Formula & Space group & Case & Theory & Remark & Result \\
\hline
H interstitial in amorphous In-Ga-O (In:Ga = 1:5) & - & 180-atom sample no. 7 & r²SCAN + transition-state theory & a learned potential made the glass; the activation energy is too high, to judge by measurements & log10 of the defect diffusivity in cm²/s, charge +1, 100 °C -17.5; log10 of the defect diffusivity in cm²/s, charge +1, 200 °C -14.1; log10 of the defect diffusivity in cm²/s, charge +1, 300 °C -11.9; log10 of the defect diffusivity in cm²/s, charge +1, 400 °C -10.4 \\
diffusion of the Ru vacancy along the Σ9 (221)[1-10] symmetric tilt grain boundary in CsCl-type RuAl & - & - & RPBE & not checked against measurements & migration barrier along [1$\bar{1}$0] 1.58 eV; migration barrier along [11$\bar{4}$] 2.53 eV; minimum migration barrier over directions, relative to the bulk value -0.38 eV; migration barrier in the easiest direction minus the bulk's, plus the segregation energy -1.14 eV \\
underdense amorphous InGaZnO$_4$ of density 5.53 g/cm³ & - & O vacancy (charge +1; the missing O was bonded to 2 In and 1 Ga; nearest metals In at 2.0 Å, In at 2.2 Å, Ga at 2.8 Å, Zn at 3.8 Å and Zn at 4.0 Å) & HSE06 on r²SCAN geometries & not checked against measurements; a learned potential made the glass; this form is never the stable one in HSE06 & overall ESR hyperfine broadening from In, Ga and H nuclei (standard deviation σ) 398.2 mT; second-moment width √M$_2$ of the full In, Ga and H ESR hyperfine envelope omitting the nucleus with the largest share of M$_2$ 72.4 mT; PR_spin (fraction of cell, ≈170 atoms) 0.036 \\
sellaite (MgF$_2$) & - & molybdenum replacing magnesium & DD-RSH-CAM & less sure for a partly filled d or f shell; the host's gap may be too wide & trap level E$_t$ − E$_v$ (+/2+) 5.40 eV; trap depth E$_c$ − E$_t$ (+/2+) 8.80 eV; trap level E$_t$ − E$_v$ (0/+) 10.46 eV; trap depth E$_c$ − E$_t$ (0/+) 3.75 eV; trap level E$_t$ − E$_v$ (2−/0) 12.95 eV; trap depth E$_c$ − E$_t$ (2−/0) 1.26 eV \\
bare (001) face of TiSi$_2$ in the C54 structure (Strukturbericht notation) & - & HfCl4 adsorbed on a full inhibitor layer of bis(dimethylamino)dimethylsilane (bound by SiMe2(NMe2)2 → SiC4H12N* + C2H6N*; 1.3 per nm²), less one molecule per cell,, 1.57 nm² cell & optB88-vdW//r²SCAN+rVV10 & not checked against measurements; includes a rearrangement of the surface; its electronic state is in doubt; the slab has a lower form & ΔE$_{ads}$ for the molecularly adsorbed state (negative = stable) -3.74 eV \\
clean monoclinic HfO$_2$($\bar{1}$11) slab & - & C atom (bonded to 3 H and C) of intact adsorbed EtOH, coverage 0.76 per nm² & r²SCAN ΔSCF on r²SCAN+rVV10 geometries & not checked against measurements & core-level C 1s binding-energy shift (relative to C bonded to 3 H and C in gaseous EtOH) -0.27 eV; initial-state part of the C 1s shift (relative to C bonded to 3 H and C in gaseous EtOH) 0.94 eV; final-state (screening) part of the C 1s shift (relative to C bonded to 3 H and C in gaseous EtOH) -1.21 eV \\
a free-standing (110) film of 8 cation layers cut from monoclinic (P21/c) Hf0.5Zr0.5O2 & - & Hf and Zr in alternate planes, with 3 × (O replaced by 2 F) on each face per 38 Å² cell & r²SCAN+rVV10 & not checked against measurements & specific surface energy (mean of both faces, relative to the crystal and free HF and H2O at 0 K) -0.72 J/m²; ΔE vs. bulk m-phase (P21/c) and free HF and H$_2$O at 0 K -215.4 meV per cation; bulk energy difference ΔE, parent phase minus monoclinic (P21/c) phase 0.4 meV per cation; substitution energy per O replaced with 2 F, relative to the clean slab, with HF as reactant and H$_2$O as by-product (negative if exothermic) -2.009 eV; absolute vacuum-level difference between the two surfaces 0.17 eV; ionisation potential shift relative to the clean slab (measured from the bulk valence band maximum, averaged over the two faces) 3.68 eV \\
amorphous Al$_2$O$_3$ with 7.2 OH per 100 Å² of surface & - & reaction O-H* + AlMe2(OiPr) → O-AlMe(OiPr)* + CH4 (AlMe2(OiPr) = isopropoxodimethylaluminium) at a full inhibitor layer of (dimethylamino)trimethylsilane (bound by SiMe3(NMe2) + H* → SiC3H9* + C2H7N; 2.7 per nm²), less one molecule per cell,, 1.11 nm² cell & r²SCAN+rVV10 & one patch of a glass that a learned potential made; the slab has a lower form & Bader charge of the reacting O atom at the transition state -1.57 e; Bader charge of the reacting H atom at the transition state 0.47 e; Bader charge of the reacting Al atom at the transition state 2.49 e; Bader charge of the reacting C atom at the transition state -0.68 e \\
the reaction W(CH3)3* → W(CH3)2* + CH3* on Si-terminated tetragonal WSi2(112) & - & - & rev-vdW-DF2 & this method puts whole depositions too far uphill & reaction energy for separately adsorbed reactants and products -1.95 eV \\
α-quartz SiO$_2$ & - & iron at an interstitial site, net spin 3 μB at charge +1 and 4 μB at charge 0, in a metastable form at charge 0 & HSE06 hybrid DFT & such energies were too low in their lab check & vertical photoionization energy for electron emission from charge state 0 3.93 eV; vertical optical emission energy, defect to valence band, charge 0 before capture 3.90 eV \\
wurtzite AlN & P63mc & C on N's site next to O on N's site, in its lowest form at each charge & DD-r²SCAN & not checked against measurements & relaxation volume at charge +1, Fermi level at the top of the valence band 2.9 Å3; relaxation volume in charge state +1 with the Fermi level at the conduction band minimum 9.9 Å3; change in formation energy per unit tensile biaxial strain in the (001) plane for charge state +1 with the Fermi level at the valence band maximum -19 meV/%; dE_f/dε for uniaxial stress ∥ [100] (ε > 0 in tension, q = +1, E$_F$ = E$_{VBM}$, min. over orientations) -13 meV/%; max. dE_f/dε over orientations (uniaxial stress ∥ [100], tensile ε > 0, q = +1, E$_F$ = E$_{VBM}$) 0 meV/% \\
zinc-blende GaP & F-43m & interstitial Li, in the lowest form on its migration path & DFT (PBEsol) & not checked against measurements & isotropic elastic dipole in charge state +1 with the Fermi level at the VBM (positive for lattice expansion) 4.6 eV \\
a Si dangling bond (backed by two O and one Si) with added OH near the interface of SiO2 on Si0.75Ge0.25(110) strained to Si & - & 1.4 Å into the amorphous SiO2 from interface 1 & HSE06 hybrid DFT & one site in one model & net spin moment, q = 0 0.00 Bohr magnetons \\
fluorine substituting for oxygen in amorphous indium gallium oxide with In:Ga = 1:2 & - & - & HISS & a learned potential made the glass; not checked against measurements; some sites trap no further electrons; some of its traps are shallow in r2SCAN, and may ionise in a larger cell & standard deviation of the (+1/-1) charge transition level over sites 0.36 eV \\
an isolated pair of neutral Ne and W atoms & - & lowest electronic state found, relative to the separate atoms & scalar-relativistic Hartree-Fock & not checked against measurements & interatomic potential energy U(r) at r = 0.25 Å 7070.1 eV; interatomic potential energy U(r) at r = 0.3 Å 4543.7 eV; interatomic potential energy U(r) at r = 0.35 Å 3013.8 eV; interatomic potential energy U(r) at r = 0.4 Å 2081.4 eV; interatomic potential energy U(r) at r = 0.45 Å 1484.8 eV; interatomic potential energy U(r) at r = 0.5 Å 1081.0 eV \\
C & Fd$\bar{3}$m, No. 227 & Mn$_\text{i}$ diffusion, path: the lowest for long-range travel, charge 0 & r2SCAN meta-GGA & a change of spin could lower the barrier; this method missed its lab check & pressure derivative of the migration barrier, dE_m/dP 1.6 Å3; biaxial strain sensitivity of the activation energy for migration, (001) plane, tension positive -81 meV/%; min. dE_m/dε over orientations (uniaxial stress ∥ [110], tensile ε > 0) -208 meV/%; highest change in migration barrier per unit tensile strain over all orientations, uniaxial stress along [110] 128 meV/% \\
LuRh$_3$B$_2$ & P6/mmm, No. 191 & - & DFT (PBEsol) & not checked against measurements & S$_F$, summed over both spins 24.5 Å⁻²; mean Fermi velocity v$_F$ 6.14 ×10⁵ m/s; electronic density of states at the Fermi energy, N(E$_F$) 0.351 states/(eV atom) \\
gas-phase reaction BiPh3 + HF → BiPh2F + C6H6 & - & - & PBE0-D3(BJ) & not checked against measurements & enthalpy of reaction at 298 K -58.3 kJ mol⁻¹; reaction entropy at a temperature of 298 K and a pressure of 1 bar 31 J/(mol K) \\
CH$_3$NCH$_2$_ads on molybdenum (111) & - & - & r²SCAN+rVV10//rev-vdW-DF2 & the same calculation in rev-vdW-DF2 missed its lab check & energy of adsorption (negative = exothermic) -2.57 eV; ΔE$_f$ (vs. CH$_4$(g), NH$_3$(g), H$_2$(g)) 0.92 eV \\
amorphous mixed oxide of indium, gallium and zinc in the atomic proportions 3:2:1 & - & Ga atom (with a share of the trapped electrons; neighbours O at 1.89, 1.91 and 1.94 Å; nearest metal Zn at 2.70 Å; 1.74 Å from the defect) at an O vacancy (charge 0; the missing O was bonded to 2 In, 1 Ga and 1 Zn; nearest metals Zn at 1.7 Å, Ga at 1.7 Å, In at 2.6 Å, In at 3.0 Å and In at 3.7 Å) & r2SCAN meta-GGA & a learned potential made the glass & number of s electrons gained within the atom's sphere on introducing the defect 0.09 \\
a free-standing (101) film of 8 cation layers cut from polar orthorhombic (Pca21) ZrO2 & - & polar axis c, with 1 NH3 taken up on each face per 37 Å² cell & PBEsol on r²SCAN+rVV10 geometries & not checked against measurements; it may have no barrier to the lower form; sensitive to the arrangement of H; only metastable & vacuum level on the side the polarization points toward minus that on the opposite side -1.16 eV \\
adsorbed ruthenium cluster of 6 atoms on single-layer WSe$_2$ & - & lowest heaped or upright form & r²SCAN+rVV10 & its magnetic state differs between methods & shortest Ru-Ru distance in the cluster 2.48 Å; min. distance to a surface selenium atom 2.33 Å; overall charge state of the cluster from Bader charge analysis 0.43 e; cluster net spin magnetic moment from Hirshfeld analysis 9.3 Bohr magnetons; E$_{adh}$ (vs. isolated cluster at its as-adsorbed geometry, positive if bound) 4.48 eV \\
4H-SiC(0001), with one H on each top Si atom, after adsorbing 2.0 HF per nm² & - & 0.98 nm² cell & r²SCAN+rVV10 & a rebuilt layer, which a real surface needn't reach; on the hexagonally stacked one of this polytype's two terraces & mean Bader charge per added hydrogen atom bonded to 1 C 0.00 e; average H–C bond length of added H bonded to 1 C 1.082 Å \\
otherwise Br-covered Si(001)-2×1 & - & reaction SiH3CH3(g) → SiH2CH3* + H* (dissociative adsorption) at the two atoms of one dimer (bare Si and bare Si), 2.36 nm² cell & transition-state theory on RPBE//r²SCAN+rVV10 & r2SCAN+rVV10 missed its lab check on barriers & log10 of the number of barrier crossings per second per free site from the gas at 1 Torr, 400 °C -1.3; log10 of the number of barrier crossings per second per free site from the gas at 1 Torr, 600 °C -0.6; log10 of the number of barrier crossings per second per free site from the gas at 1 Torr, 800 °C -0.1; log10 of the number of barrier crossings per second per free site from the gas at 1 Torr, 1000 °C 0.2 \\